Computed values

| Formula | Space group | System | Functional | Result |
|---|---|---|---|---|
| hcp Ru | P63/mmc | +1.5% uniaxial strain along [0001] | PBEsol+DMFT | largest local d moment surviving at long times in the paramagnet 0.076 μ_B; largest instantaneous d-electron local moment 1.587 μ_B; effective mass enhancement 1.189 |
| trigonal Ir7Rh2 | P-31m | - | PBEsol+DMFT | largest local d moment surviving at long times in the paramagnet 0.080 μ_B; largest instantaneous d-electron local moment 1.282 μ_B; effective mass enhancement 1.039 |
| tetragonal K2RuClBr5 | I4mm | - | PBEsol+DMFT | largest local d moment surviving at long times in the paramagnet 1.723 μ_B; largest instantaneous d-electron local moment 2.124 μ_B |
| tetragonal Y3Co2Ga | P4/mmm | - | PBEsol+DMFT | largest local d moment surviving at long times in the paramagnet 0.478 μ_B; largest instantaneous d-electron local moment 1.490 μ_B; effective mass enhancement 1.849 |
| Pt2CoAl3 | P4/mmm | - | PBEsol+DMFT | largest local d moment surviving at long times in the paramagnet 0.234 μ_B; largest instantaneous d-electron local moment 1.323 μ_B; effective mass enhancement 1.227 |
| infinite-layer CaCuO2 | - | (110)-plane biaxial strain: -1.6% | PBEsol+DMFT | largest local d moment surviving at long times in the paramagnet 0.224 μ_B; largest instantaneous d-electron local moment 0.790 μ_B; effective mass enhancement 2.012 |
| trigonal CaYNi2As2 | P-3m1 | - | PBEsol+DMFT | largest local d moment surviving at long times in the paramagnet 0.068 μ_B; largest instantaneous d-electron local moment 0.946 μ_B; effective mass enhancement 1.260 |
| orthorhombic Cr2InB2 | Cmmm | under uniaxial strain of +1.5% in the [010] direction | PBEsol+DMFT | largest local d moment surviving at long times in the paramagnet 0.410 μ_B; largest instantaneous d-electron local moment 1.966 μ_B; effective mass enhancement 1.407 |
| orthorhombic Fe3Ni3Zn2C2 | Fmmm | - | PBEsol+DMFT | largest local d moment surviving at long times in the paramagnet 1.369 μ_B; largest instantaneous d-electron local moment 2.091 μ_B; effective mass enhancement 2.913 |
| tetragonal NiPt2Pd | P4/mmm | - | PBEsol+DMFT | largest local d moment surviving at long times in the paramagnet 0.374 μ_B; largest instantaneous d-electron local moment 1.077 μ_B; effective mass enhancement 1.387 |
| triclinic HFeO2 | P1 | - | PBEsol+DMFT | largest local d moment surviving at long times in the paramagnet 4.714 μ_B; largest instantaneous d-electron local moment 4.740 μ_B |
| Ti4CoCuAl4 | Amm2 | - | PBEsol+DMFT | largest local d moment surviving at long times in the paramagnet 0.281 μ_B; largest instantaneous d-electron local moment 1.658 μ_B; effective mass enhancement 1.315 |